Computed values

Ti₂GaC MAX phase, substitutional P impurity at the C site, 1 in 8; DFT-HSE06; substitutional energy: 1.27 eV
pyrochlore In₂Ge₂O₇, substitutional Sc impurity at the In site, 1 in 8; SevenNet-l3i5+D3(BJ) (machine-learned potential); substitutional energy: -4.89 eV
K₃H₂F (I4/mmm), substitutional O impurity at the F site, 1 in 9; DFT (LDA) (remark: doubtful: it includes the strain energy of another functional's geometry); substitutional energy: 4.28 eV
Ca₂Al₂Se₅ (P3̄m1), substitutional Zn impurity at the Al site, 1 in 8; PBEsol+D3(BJ) (remark: doubtful: it includes the strain energy of another functional's geometry); substitutional energy: 1.15 eV
V2Ir3Zn (P4/mmm), Cu substituting for Zn, 1 in 4; MS0 (remark: doubtful: it includes the strain energy of another functional's geometry); substitutional energy: 0.64 eV
Hf₄NbC₅ (R3̄m), substitutional N impurity at the C site (site 3 of 3), 1 in 20; r2SCAN+D3(BJ) (remark: doubtful: it includes the strain energy of another functional's geometry); substitutional energy: -1.53 eV
KLiCu₂Br₄ (I222), substitutional Na impurity at the Li site, 1 in 4; r2SCAN+D3(BJ)-ATM; substitutional energy: 0.13 eV
Mg₄CuGa (I422), substitutional Ag impurity at the Mg site, 1 in 16; DFT-r2SCAN (remark: doubtful); substitutional energy: 0.12 eV
CdIn2O4 (I41/amd), Te substituting for Cd, 1 in 4; DFT-HSE06 (remark: doubtful: it includes the strain energy of another functional's geometry); substitutional energy: 3.11 eV
Ca₃SiO (Imma), substitutional Br impurity at the Si site, 1 in 6; DFT-r2SCAN; substitutional energy: 1.06 eV
AgAlGeO₄ (I4̄), substitutional Pb impurity at the Al site, 1 in 5; r2SCAN+rVV10; substitutional energy: 6.75 eV
Ti₅Al₂C₃ MAX phase, substitutional Zn impurity at the Al site, 1 in 8; DFT-HSE06; substitutional energy: 0.76 eV